{"compound": "CoNi4Ag3", "space_group": "Cmmm", "method": "TASK", "density of states within about 0.2 eV of the Fermi energy [states/eV per atom]": 0.851, "spin polarization around the Fermi energy [%]": -71.62, "maximum local spin moment [μ_B]": 2.224}
{"compound": "Ca2IrNi3P4", "space_group": "P-4m2", "system": "at 16 GPa", "method": "HISS+SOC", "density of states within about 0.2 eV of the Fermi energy [states/eV per atom]": 0.306}